Computed values

Task: estimate the harmonic transition-state theory on optB88-vdW//rev-vdW-DF2 result for the reaction Ti(C6H6)* → Ti(cyclo[CCHCHCHCHCH])* + H* on Si/Ti-terminated C54-TiSi2(131) (axes a < b < c) (remark: the same calculation in rev-vdW-DF2 missed its lab check on barriers).
Answer: decadic logarithm of the forward rate coefficient in s⁻¹ at 200 °C 3.5, decadic logarithm of the forward rate coefficient in s⁻¹ at 300 °C 5.1, decadic logarithm of the forward rate coefficient in s⁻¹ at 400 °C 6.3 and log10 k_b (s⁻¹ per site, unit coverages) at 300 °C 8.3

Q: What does r²SCAN with half a core hole give for an O atom (neighbours Ga at 1.84 Å (which has 4 O), Ga at 1.86 Å (4 O), Zn at 2.13 Å (4 O), In at 2.62 Å (6 O)) in amorphous In-Ga-Zn oxide (In:Ga:Zn = 3:2:1) (defect-free, quenched sample 3, 1 eV broadening, energy scale calibrated to ZnO's measured peak) (remark: not checked against measurements; a learned potential made the glass)?
A: The O K-edge absorption intensity at the top of peak 1 of 3 (as a cross section) is 1.30 Mb, the O K-edge XAS intensity at the top of peak 2 of 3 (as a cross section) is 1.16 Mb and the σ_peak (O K-edge XAS, peak 3 of 3) is 0.53 Mb.

Task: estimate the rev-vdW-DF2 on r²SCAN+rVV10 geometries result for one N2 molecule in amorphous SiN:H network in which H makes up 20% of the atoms (Si₄₄N₆₂H₂₆ cell) (at one cell's bottleneck, in a ring of 10 Si and 10 N atoms, centred 1.68 Å from the nearest atom of the undisturbed glass, closest contact N to H 2.06 Å) (remark: not checked against measurements; the glass is a bond-switching model; for the intact gas, which may also react with the glass).
Answer: permeation activation energy E_P (maximum along the most favorable pathway through the glass, measured from the free gas) 1.36 eV and activation energy for diffusion, from the most stable site to the top of the easiest path through the glass 1.74 eV

Q: What does r²SCAN+rVV10 give for a free-standing Hf₀.₅Zr₀.₅O₂ slab (parent phase: monoclinic P21/c, orientation: (110), cation layers: 8) (alternating Hf and Zr planes, 3 HF adsorbed per 38 Å² cell on each surface) (remark: the same calculation in HSE06 missed its lab check; sensitive to the arrangement of H; the k-mesh can miss a band edge)?
A: The ionisation energy I from bulk E_v at the face with higher E_vac is 8.08 eV and the ionization energy from the bulk VBM at the surface with the lower vacuum level is 7.96 eV.

Task: estimate the r²SCAN-D4//ωB97X-D3(BJ) result for the gas-phase dissociative electron attachment e⁻ + CuCp(NH3) → Cu(NH3)⁻ (as loosely held pieces) + Cp (remark: not checked against measurements).
Answer: reaction threshold energy from thermochemistry at 0 K 2.38 eV

Q: What does LAK on r²SCAN geometries give for an O atom (bonded to 2 In and 1 Ga; 3.35 Å from the defect) at an O vacancy holding one H (charge +1; as H on metal; the missing O was bonded to 4 In; nearest metals In at 2.2 Å, In at 2.2 Å, In at 2.4 Å, In at 2.6 Å and In at 3.6 Å) in amorphous In-Ga oxide (In:Ga = 2:1) (remark: such values missed their lab check; a learned potential made the glass)?
A: The ¹⁷O C_Q is 5.09 MHz.

Q: What does DFT (r2SCAN) give for a Ga atom (bonded to 5 O; to 4 O without the defect; 3.22 Å from the defect) at interstitial H (charge -1; as H on metal; nearest metals In at 1.8 Å, Ga at 1.9 Å, In at 2.5 Å, Zn at 2.6 Å and In at 3.2 Å) in amorphous InGaZnO_x (In/Ga/Zn molar ratio 2/3/1) (remark: such values missed their lab check; a learned potential made the glass; usually not the lowest form at this charge)?
A: The NQCC C_Q for Ga-71 is 11.2 MHz and the electric-field-gradient (EFG) asymmetry η is 0.51.

Q: What does r²SCAN molecular dynamics give for one impact of a neutral 25 eV Xe atom on Si-CH₃-capped amorphous SiO₂ with 4.1 groups per nm² (incident along the normal, on a line that passes 0.98 Å from H 1.2 Å above the top and 1.54 Å from H 1.4 Å above the top, slab at 0 K) (remark: one trajectory, not a mean; a learned potential made the glass)?
A: The largest depth attained by Xe along the inward normal from the uppermost host atom (negative above it) is 3.01 angstrom, the minimum projectile–C distance along the trajectory is 2.39 angstrom, the minimum projectile–H distance along the trajectory is 2.04 angstrom, the minimum projectile–O distance along the trajectory is 2.55 angstrom and the minimum projectile–Si distance along the trajectory is 2.24 angstrom.

Q: What does DFT (r2SCAN) give for an O atom (bonded to 3 In and 1 Zn; to 2 In and 2 Zn without the defect; 2.68 Å from the defect) at an O vacancy with one H 2.2 Å away (charge -1; as H on metal; the missing O was bonded to 2 In and 1 Zn; the metals nearest to the vacant site are In at 1.6 Å, In at 1.8 Å, Zn at 2.3 Å, In at 3.2 Å and In at 3.3 Å) in amorphous In-Zn-O with In:Zn = 1:1 (remark: such values missed their lab check; a learned potential made the glass; the structure isn't a minimum in HSE06; it may ionize in a larger cell; metals trap two of the electrons, and in HSE06 such forms are almost never as stable as charge +1)?
A: The ¹⁷O C_Q is 2.46 MHz and the electric-field-gradient (EFG) asymmetry η is 0.63.

Task: estimate the r²SCAN on rescaled RPBE geometries result for interstitial P in Co (P63/mmc) (ferromagnetic, under 1 bar each of PH3 and H2, if no compound forms) (remark: not checked against measurements; this functional tends to overestimate metals' moments).
Answer: log10 of the phosphorus solubility (atoms per host atom) at 100 °C -28.3, log10 of the phosphorus solubility (atoms per host atom) at 400 °C -15.1 and log10 of the phosphorus solubility (atoms per host atom) at 800 °C -8.8

Q: What does RPBE on rescaled r²SCAN geometries give for the bound vacancy–chlorine pair in Hf (hafnium) (#194) (equilibrium vacancies, 1 bar HCl + 1 bar H₂, compound formation excluded) (remark: not checked against measurements)?
A: The log10 of the chlorine solubility (atoms per host atom) at 100 °C is -30.7, the log10 of the chlorine solubility (atoms per host atom) at 400 °C is -18.9 and the log10 of the chlorine solubility (atoms per host atom) at 800 °C is -13.3.

Task: estimate the HISS result for an added S atom at a regular Si-Si bond near the Si₄O₅N₂/Si(001) interface (0.1 Å into the a-Si₄O₅N₂ from interface 2) (remark: one site in one model; a lower state of another sort isn't counted; the passivant doesn't stay bonded at the defect; includes a wider rearrangement of the stack; not checked against measurements).
Answer: dissociation energy for release of a free S atom, defect charge q = 0 in both initial and final states 3.52 eV, binding energy E_b with respect to a free S atom (E_F at the Si VBM, E_b > 0 if bound) 3.52 eV, energy gained on binding a free sulfur atom when the Fermi level lies at silicon mid-gap 3.52 eV and binding energy relative to an isolated S atom with the Fermi level at the Si conduction band minimum (positive = bound) 3.52 eV

Task: estimate the r²SCAN+rVV10//rev-vdW-DF2 result for the reaction AlH(CH3)2* → Al(CH3)2* + H* on Al-terminated γ-TiAl(110) precovered with 4.4 N(CH3)2 per nm² (1.37 nm² of surface per periodic cell) (remark: the same calculation in rev-vdW-DF2 missed its lab check on clean surfaces' barriers; the layer rearranges into a higher form than its reference, and a lower one may exist; the slab's lower magnetic state isn't used).
Answer: activation barrier for the back reaction starting from separately adsorbed products 1.08 eV, saddle-point energy with respect to the gaseous reactant -1.03 eV and E_TS(covered) − E_TS(clean), both relative to the gas phase 0.76 eV

Task: estimate the RPBE//rev-vdW-DF2 result for cyclo[C(O)CCHCHCHCCHCH](ads) → CHCHCCHCHCHCCO(ads) on Rh(100).
Answer: activation barrier relative to the adsorbed reactant 0.67 eV

Task: estimate the B3LYP-D4/C-PCM result for Si–N bond cleavage in the silicon oxynitride cluster model Si(OSiH₃)₂(NH₂)-NHSiH₃ by H₃PO₄ together with H₃O⁺ in aqueous solution (associative mechanism, 3 additional explicit waters, preformed etchant complex at 1 mol/L) (remark: this method missed its lab check; probably overstates the barrier, as another protonated group would leave first; ωB97M-V's Si-N barriers are far below those from measured etch rates).
Answer: ΔG at 25 °C from the lower to the upper of the two points defining the ωB97M-V barrier 21.0 kJ mol⁻¹

Task: estimate the r²SCAN+rVV10 result for ZnS (wurtzite), Ca content 16.7% of cation sites (unstressed, one Zn₄₀Ca₈S₄₈ SQS, +P to −P along the lowest unconstrained path located, 48 f.u. switched) (remark: not checked against measurements).
Answer: ΔE_sw (switching barrier) 61.2 meV per formula unit

Q: What does RPBE give for Ga₂O₃ (gallium(III) oxide) (#12) (monoclinic β-Ga₂O₃ type, a > c > b, β = 104°, strained along the (010) normal with no transverse strain) (remark: past the first instability in r2SCAN)?
A: The true stress in tension at 9% strain is 19.6 GPa, the true stress in tension at 12% strain is 23.3 GPa, the true stress in tension at 15% strain is 25.6 GPa, the true stress in tension at 18% strain is 26.5 GPa, the true stress in tension at 19.6% strain is 26.6 GPa and the true stress in tension at 21% strain is 26.4 GPa.

Task: estimate the r²SCAN+rVV10 result for a top Zr atom (originally bonded to 6 F) carrying 3 NMe2 (the surface has 3 F fewer) on a-ZrF₄ (simulation cell with a 1.39 nm² cross-section parallel to the surface) (remark: a state may be metastable; one site of one small amorphous model).
Answer: Bader charge q of the zirconium atom 2.52 e, summed ligand Bader charge -1.44 e, outward displacement of the Zr atom 0.76 angstrom, smallest bond length linking the zirconium atom to the surface 2.16 angstrom and number of bonds still linking the Zr atom to the surface 3

Task: estimate the r²SCAN on HSE06 geometries result for the point defect Ru_Zr in monoclinic zirconium dioxide (charge 0, spin 1, about C1 symmetry, nucleus: Ru with 6 O at 1.89 to 2.17 Å, part of the defect and with the most spin).
Answer: spin-up minus spin-down electron count in the atom's Voronoi cell 1.525 electrons

Q: What does DFT (PBEsol) give for randomly distributed substitutional Hf on Sc sites in Al₃Sc (scandium trialuminide) (#221) (c = 12.0/100 per lattice site, or 48% relative to Sc sites only)?
A: The typical nearest-neighbor distance d(Hf–Hf) is 4.06 angstrom, the typical d_NN(Hf→Sc) is 4.06 angstrom, the typical d_NN(Hf→Al) is 2.87 angstrom, the typical nearest-neighbor distance d(Sc–Sc) is 4.06 angstrom, the typical d_NN(Sc→Al) is 2.87 angstrom and the typical nearest-neighbor distance d(Al–Al) is 2.87 angstrom.

Task: estimate the binary-encounter-Bethe (BEB) theory on G0W0 levels//ωB97X-D3(BJ) result for gaseous SnF(OH) (name: fluoro(hydroxo)tin) (remark: not checked against measurements).
Answer: electron-impact ionization rate constant (Maxwellian EEDF, T_e = 2 eV) 1.2e-16 m³/s, electron-impact ionization rate constant (Maxwellian EEDF, T_e = 3 eV) 1.2e-15 m³/s, electron-impact ionization rate constant (Maxwellian EEDF, T_e = 5 eV) 8.2e-15 m³/s and electron-impact ionization rate constant (Maxwellian EEDF, T_e = 10 eV) 4.5e-14 m³/s

Task: estimate the r²SCAN on HSE06 geometries result for Zn on Al's site next to Zr on Al's site in wurtzite AlN (P63mc) (charge +1, spin 1/2, about Cs symmetry, nucleus: N with 3 Al at 1.85 to 1.88 Å and 1 Zn at 1.96 Å, 3.3 Å from the atom with the most spin, mean of 2 alike) (remark: in a test radical the isotropic part was over 25% off the all-electron value).
Answer: isotropic hyperfine parameter A_iso of ¹⁴N 3.54 MHz and ¹⁴N dipolar HFCC A_dip (A∥ = A_iso + 2A_dip) 3.33 MHz

Task: estimate the PBEsol on r²SCAN+rVV10 geometries result for a free-standing (010) film of 6 cation layers cut from antipolar orthorhombic (Pbca) HfO2 (indexed on a 10.0 × 5.2 × 5.0 Å cell, with 2 × (O replaced by NH) on each face per 50 Å² cell) (remark: not checked against measurements; sensitive to the arrangement of H).
Answer: absolute vacuum-level difference between the two surfaces 0.00 eV

Task: estimate the HSE06 on r²SCAN geometries result for a Zn atom (bonded to 5 O; to 4 O without the defect; 3.92 Å from the defect) at an O vacancy with one H 2.0 Å away (charge -1; as H on metal; the missing O was bonded to 2 Ga and 2 Zn; the metals nearest to the vacant site are Ga at 1.5 Å, Zn at 1.6 Å, Ga at 2.0 Å, Zn at 2.7 Å and Zn at 2.8 Å) in amorphous Ga-Zn-O with Ga:Zn = 2:1 (remark: such values missed their lab check; a learned potential made the glass; metals trap two of the electrons).
Answer: ⁶⁷Zn quadrupolar coupling constant C_Q 25.7 MHz